Computed values

## SrMg6Zn4 (space group P-6m2, hexagonal)
HISS results
calculated band gap: 0.00 eV

## TiV2NbO8 (space group C222, orthorhombic)
DFT (PBEsol) results
density of states within about 0.4 eV of the Fermi level: 0.516 states/eV per atom
spin polarisation near the Fermi level: 88.50 %
largest spin moment on one atom: 1.325 μB

## TaAu3 (space group Pmmn, orthorhombic)
SevenNet-0 (machine-learned potential) results
energy of formation: -0.07 eV/atom

## IF5 (space group Cmc21, orthorhombic), under 4 GPa pressure
DFT (LDA) results
calculated smallest direct gap: 4.455 eV

## Ba2TiOS3 (space group Immm, orthorhombic)
DFT (r2SCAN) results
bulk modulus: 72 GPa

## Sr12Ag2AlIn (space group Cmmm)
DFT (PBEsol) results
density of states within about 0.4 eV of the Fermi level: 0.968 states/eV per atom

## Fe2Pt3Pd7 (space group C2/m, monoclinic)
HSE12s results
density of states within about 0.4 eV of the Fermi level: 0.469 states/eV per atom
spin polarisation near the Fermi level: -51.73 %
largest spin moment on one atom: 3.992 μB

## InSiS3 (space group P-31m, trigonal), under uniaxial strain of +3% in the [1-100] direction, other dimensions fixed
DD-r2SCANH results
calculated band gap: 2.44 eV

## La2Pd4Al3Si (space group P-4m2, tetragonal), +1.6% (100) biaxial strain
DFT (r2SCAN) results
energy relative to the unstrained cell: 4.795 meV/atom
mean in-plane stress, positive in tension: 2.587 GPa

## Ba2MnB2O6 (space group C2/m, monoclinic), magnetic moments reversed on every other (010) plane
MS1 results
calculated band gap: 3.02 eV

## Cd4BeS5 (space group R3m)
GW (G₀W₀@r2SCAN) results
calculated band gap: 2.42 eV

## Sr4Ni3PdIn4 (space group Pm, monoclinic), +1% (010) biaxial strain
DFT (r2SCAN) results
density of states within about 0.4 eV of the Fermi level: 0.603 states/eV per atom
mean in-plane stress, positive in tension: 0.667 GPa

## Pt2Ge2TeSe (space group P21, monoclinic), under uniaxial strain of -1% in the [010] direction
GW (G₀W₀@HSE06) results
calculated band gap: 0.95 eV

## Ta4V2Ge5 (space group Ibam, orthorhombic)
HSE12 results
volume: 15.2 Å³/atom

## Cs2InSb (space group P21/m, monoclinic), under uniaxial strain of +1% in the [010] direction
mTASK results
mean electron mass: 1.16 m_e

## TaW3Mo4Ru4Pt4 (space group Immm, orthorhombic), -4.5% (001) biaxial strain
DFT (r2SCAN) results
density of states within about 0.4 eV of the Fermi level: 0.647 states/eV per atom
energy relative to the unstrained cell: 107.3 meV/atom
mean in-plane stress, positive in tension: -26.68 GPa

## Hf4AuZnC2 (space group P-6m2)
TPSS results
density of states within about 0.2 eV of the Fermi level: 0.581 states/eV per atom

## V4ZrS10 (space group P-3m1, trigonal)
hybrid DFT (HSE06) results
largest spin moment on one atom: 1.246 μB

## Sc2In2GaN5 (space group R-3m, rhombohedral)
DFT (PBEsol) results
bulk modulus: 200 GPa

## anti-La2O3-type Mg3N2, -1.5% (11-20) biaxial strain
MACE-MPA-0 (machine-learned potential) results
energy relative to the unstrained cell: 3.434 meV/atom
mean in-plane stress, positive in tension: -3.213 GPa

## Ca2ScAgS4 (space group P2/m), -1.2% uniaxial strain along [100]
DFT (PBEsol) results
volume: 20.2 Å³/atom

## Na2AlScTe4 (space group P2/m, monoclinic)
DFT (r2SCAN) results
calculated smallest direct gap: 0.662 eV

## thortveitite-type Zn2P2O7
hybrid DFT (HSE06) results
calculated smallest direct gap: 6.539 eV
median energy of the optical transitions: 14.10 eV

## CaH4O2Br2 (space group C2/m)
DFT (PBEsol) results
density: 2.364 g/cm³
mean distance to the nearest neighbour: 1.422 Å
lattice constant b: 9.032 Å
lattice constant c: 4.210 Å
mean distance from the Ca site to its 2 nearest neighbours: 2.290 Å

## Sc2TaNbO8 (space group Pnc2, orthorhombic), +2.4% (001) biaxial strain, out-of-plane dimension fixed
hybrid DFT (HSE06) results
calculated band gap: 4.36 eV

## CsLuZnF6 (space group P312, trigonal)
PET-MAD-S 1.6+D3(BJ) (machine-learned potential) results
elastic constant C44: 13.06 GPa
Poisson's ratio (Hill average): 0.357
longitudinal speed of sound in a polycrystal: 3.187 km/s
transverse speed of sound in a polycrystal: 1.502 km/s
elastic Debye temperature: 187.8 K

## Cu3Au-type PtCu3, +2% (110) biaxial strain, out-of-plane dimension fixed
TM results
remark: doubtful
mean Fermi velocity: 5.161 10⁵ m/s

## Pt3Cu4Sn (space group C2/m, monoclinic)
DFT (PBEsol) results
energy of formation: -0.20 eV/atom

## Au3InBi (space group P3m1), +3% biaxial strain in the (0001) plane
WC results
calculated band gap: 0.00 eV

## IrCoRhAl4 (space group Amm2, orthorhombic), -1% (001) biaxial strain
PET-OMat-S (machine-learned potential) results
volume: 14.2 Å³/atom

## Ba3SrNb2O9 (space group P-3m1), +2.4% uniaxial strain along [11-20], other dimensions held
MS-PBEl results
remark: doubtful
hole mass (harmonic mean over directions): 1.890 m_e

## La6GdSe8 (space group Fm-3m, cubic), -2.4% (001) biaxial strain
hybrid DFT (HSE06) results
calculated band gap: 0.00 eV